| formula | space group | theory | reflectivity at 450 nm [%] | reflectivity at 550 nm [%] | reflectivity at 633 nm [%] | reflectivity at 650 nm [%] |
|---|---|---|---|---|---|---|
| ordered Ti2In0.5Al0.5N | P-6m2 | DFT-r2SCAN | 52 | 53 | 50 | 50 |
| ScAlGe2 | P4/mmm | DFT-r2SCAN | 64 | 67 | 70 | 71 |
| Cm2Sb | I4/mmm | r2SCAN+rVV10 | 42 | 40 | 42 | 43 |
| Au2SbP2 | C2/m | DFT-r2SCAN | 47 | 48 | 53 | 54 |
| Mn2Cm2O7 | Fd-3m | r2SCAN+U | 24 | 23 | 24 | 25 |
| Fr2AgBr4 | I4/mmm | r2SCAN+rVV10 | 5 | 6 | 9 | 8 |
| Ca3CuAg | P2_1/m | DFT-r2SCAN | 60 | 72 | 75 | 75 |
| Mg6Pt2In | Immm | DFT-r2SCAN | 68 | 76 | 77 | 77 |
| PdIrSe4 | P2/m | r2SCAN+rVV10 | 48 | 55 | 57 | 57 |
| Ca2IrPt3Si4 | P-4m2 | DFT-r2SCAN | 52 | 55 | 57 | 59 |
| SrLaRh | R-3m | r2SCAN+rVV10 | 46 | 45 | 44 | 45 |
| CaMg4Ga2 | P4_2/mnm | DFT-r2SCAN | 67 | 69 | 67 | 68 |
| LaAl3Ge2 | P6_3/mmc | DFT-r2SCAN | 67 | 63 | 67 | 68 |
| Sc6Zn5 | Immm | DFT-r2SCAN | 49 | 47 | 45 | 46 |
| Ti7NbN8 | Fm-3m | DFT-r2SCAN | 38 | 79 | 89 | 90 |
| D019 Ti3Ga | - | DFT-r2SCAN | 54 | 57 | 54 | 53 |
| La2WMoC3 | Cm | DFT-r2SCAN | 40 | 44 | 49 | 51 |
| LaPtCuAl2 | P4/nmm | DFT-r2SCAN | 50 | 57 | 65 | 67 |
| Zr2TiRh5 | Pbam | DFT-r2SCAN | 50 | 53 | 53 | 53 |
| Mg3ZrRh2 | Amm2 | DFT-r2SCAN | 50 | 51 | 52 | 53 |
| Ti3BiN | Cmcm | DFT-r2SCAN | 48 | 47 | 50 | 50 |
| La4IrPt2 | C2/m | DFT-r2SCAN | 41 | 41 | 51 | 50 |
| Sc4AgAu2Ga | R-3m | DFT-r2SCAN | 43 | 39 | 41 | 40 |
| Ga3Sn5 | P4/mmm | DFT-r2SCAN | 87 | 84 | 89 | 90 |
| SnTaO3 | C2 | DFT-r2SCAN | 37 | 33 | 28 | 27 |
| κ-Co3AlC | Pm-3m | DFT-r2SCAN | 47 | 51 | 56 | 57 |
| Hf2Sb | I4/mmm | DFT-r2SCAN | 55 | 52 | 49 | 49 |
| Rh2Zn2Al7 | C2/m | DFT-r2SCAN | 62 | 61 | 61 | 61 |
| Pd5Au2Bi | I4/mmm | DFT-r2SCAN | 57 | 63 | 64 | 64 |
| SrScAu | P4/nmm | DFT-r2SCAN | 47 | 46 | 49 | 49 |
| Zr4AuC2As | P-6m2 | DFT-r2SCAN | 44 | 39 | 27 | 28 |
| Sc2AgAl2 | P4/mbm | DFT-r2SCAN | 53 | 52 | 48 | 48 |